Task: estimate the r2SCAN with HSE06's shift result for a-Hf0.52Ta0.27Al0.21O2.03 (remark: a learned potential made the glass).
Answer: calculated E_Tauc 5.00 eV and n (λ = 633 nm) 2.037

Q: What does r2SCAN with HSE06's shift give for a-Ga0.23Ge0.42Se0.35 (remark: a learned potential made the glass; this method failed a lab check: Tauc gap, between like materials)?
A: The calculated E_Tauc is 0.707 eV.

Q: What does r2SCAN with HSE06's shift give for a-As0.49Se0.28S0.23 (remark: a learned potential made the glass; this method failed a lab check: Tauc gap, between like materials)?
A: The calculated E_Tauc is 1.61 eV.

Task: estimate the r2SCAN with HSE06's shift result for amorphous Ti61Nb16Ta5Te18 oxide (remark: a learned potential made the glass).
Answer: calculated E_Tauc 3.90 eV and n (λ = 633 nm) 2.321

Task: estimate the r2SCAN with HSE06's shift result for a-Ge0.34As0.21Se0.45 (remark: a learned potential made the glass; this method failed a lab check: Tauc gap, between like materials).
Answer: calculated E_Tauc 1.21 eV

Q: What does r2SCAN with HSE06's shift give for amorphous Sn77Ga12Si11 oxide (remark: a learned potential made the glass)?
A: The calculated E_Tauc is 2.51 eV and the n (λ = 633 nm) is 1.996.

Task: estimate the r2SCAN with HSE06's shift result for a-Si0.56B0.32Zn0.12O1.72 (remark: a learned potential made the glass).
Answer: calculated E_Tauc 5.93 eV and n (λ = 633 nm) 1.505

Task: estimate the r2SCAN with HSE06's shift result for amorphous Hf54Al28Si18 oxynitride with 14% N (remark: a learned potential made the glass).
Answer: calculated E_Tauc 4.57 eV and n (λ = 633 nm) 1.977

Task: estimate the r2SCAN with HSE06's shift result for a-Ge0.5Ta0.5O2.25 (remark: a learned potential made the glass).
Answer: calculated E_Tauc 4.99 eV and n (λ = 633 nm) 1.897

Q: What does r2SCAN with HSE06's shift give for amorphous Hf oxynitride with 40% N (remark: a learned potential made the glass)?
A: The calculated E_Tauc is 3.33 eV and the n (λ = 633 nm) is 2.427.

Q: What does r2SCAN with HSE06's shift give for a-Si0.71Ca0.29O1.71 (remark: a learned potential made the glass)?
A: The calculated E_Tauc is 6.44 eV and the n (λ = 633 nm) is 1.567.

Q: What does r2SCAN with HSE06's shift give for amorphous Hf39Zr39Al22 oxide (remark: a learned potential made the glass)?
A: The calculated E_Tauc is 5.34 eV and the n (λ = 633 nm) is 2.052.